Computed values

According to r2SCAN+rVV10, orthorhombic OsOF4 (P2_12_12_1, No. 19) has a cohesive energy with spin-orbit coupling of 4.18 eV/atom. According to DFT (r2SCAN), RbCu2TaS4 (Ama2) has a cohesive energy with spin-orbit coupling of 4.50 eV/atom. At the r2SCAN+rVV10 level, C26H18N6PtS4 (P-1) shows a cohesive energy with spin-orbit coupling of 5.17 eV/atom. According to DFT (r2SCAN), monoclinic Hf2ON2 (C2, No. 5) has a cohesive energy with spin-orbit coupling of 7.28 eV/atom. At the r2SCAN+rVV10 level, PtC10N2H8Cl4 (P-1) shows a cohesive energy with spin-orbit coupling of 4.79 eV/atom. At the DFT (r2SCAN) level, tetragonal TiPtO4 (I4_1md, No. 109) shows a cohesive energy with spin-orbit coupling of 5.50 eV/atom. At the r2SCAN+rVV10 level, trigonal H6O2HfF6 (P-3m1, No. 164) shows a cohesive energy with spin-orbit coupling of 4.34 eV/atom. At the DFT (r2SCAN) level, rhombohedral Pt2RbS3 (R-3m, No. 166) shows a cohesive energy with spin-orbit coupling of 4.11 eV/atom. According to DFT (r2SCAN), trigonal PtK2F6 (P-3m1, No. 164) has a cohesive energy with spin-orbit coupling of 3.75 eV/atom. At the DFT (r2SCAN) level, RhPt (Pmmn) shows a cohesive energy with spin-orbit coupling of 5.22 eV/atom. According to DFT (r2SCAN), tetragonal ordered Hf0.5Zr0.5FeIrAl (P-4m2, No. 115) has a cohesive energy with spin-orbit coupling of 5.77 eV/atom. According to DFT (r2SCAN), orthorhombic Hf2KN3 (Cmcm, No. 63) has a cohesive energy with spin-orbit coupling of 6.00 eV/atom. According to DFT (r2SCAN), hexagonal Al3RuHf3Si2 (P-62m, No. 189) has a cohesive energy with spin-orbit coupling of 5.61 eV/atom. At the DFT (r2SCAN) level, tetragonal W2YNaO8 (I-4, No. 82) shows a cohesive energy with spin-orbit coupling of 6.33 eV/atom. According to DFT (r2SCAN), rhombohedral IrNb3P6O24 (R3, No. 146) has a cohesive energy with spin-orbit coupling of 5.78 eV/atom. According to DFT (r2SCAN), Rb2ZrW3O12 (C2) has a cohesive energy with spin-orbit coupling of 6.15 eV/atom. At the r2SCAN+rVV10 level, orthorhombic TaF5 (Pnma, No. 62) shows a cohesive energy with spin-orbit coupling of 5.52 eV/atom. At the DFT (r2SCAN) level, La2NbIr4Si3 (P-4m2) shows a cohesive energy with spin-orbit coupling of 6.37 eV/atom. According to DFT (r2SCAN), cubic AlRhFeHf (F-43m, No. 216) has a cohesive energy with spin-orbit coupling of 5.54 eV/atom. According to r2SCAN+rVV10, monoclinic OsCuCl6 (C2/m, No. 12) has a cohesive energy with spin-orbit coupling of 3.23 eV/atom. According to DFT (r2SCAN), K3Ca2PtO6 (C2/m) has a cohesive energy with spin-orbit coupling of 4.31 eV/atom. At the DFT (r2SCAN) level, trigonal PtK2C2 (P-3m1, No. 164) shows a cohesive energy with spin-orbit coupling of 4.57 eV/atom. According to DFT (r2SCAN), rhombohedral OsKF6 (R-3, No. 148) has a cohesive energy with spin-orbit coupling of 4.15 eV/atom. According to DFT (r2SCAN), Rb2KIrH6 (Fm-3m) has a cohesive energy with spin-orbit coupling of 2.73 eV/atom.